Compound  Symmetry  System  Functional  Result
monoclinic Sn$_2$Ca  P2$_1$/m  -  HISS  average DOS within approximately ±0.4 eV of the Fermi level 0.432 states/eV per atom
cubic TiYF$_6$  Fm-3m  -  r2SCAN+SOC  computed band gap 0.00 eV
MgAgAl4  C2/m  -  HSE06 hybrid DFT  average DOS within approximately ±0.2 eV of the Fermi level 0.287 states/eV per atom
rhombohedral Hg$_2$Cd$_3$S$_5$  R3m  -1% uniaxial deformation along [0001]  HSE06 hybrid DFT  computed band gap 1.13 eV
AgAuIn4  P4/mmm  -  PET-OMat-S (machine-learned potential)  incompressibility 46 GPa
VInF3  Pm-3m  -3% biaxial strain in the (111) plane, other dimensions held  PBEsol+U  magnetic moment per atom 0.00 μB per atom
tetragonal Ga$_2$AgZr  P4/mmm  P = 6 GPa  r2SCAN meta-GGA  average DOS within approximately ±0.2 eV of the Fermi level 0.319 states/eV per atom; Fermi velocity averaged over the Fermi surface 6.920 10⁵ m/s
trigonal AsSeCl  P3m1  P = 3 GPa  r2SCAN+D3(BJ)  atomic volume 22.1 Å3/atom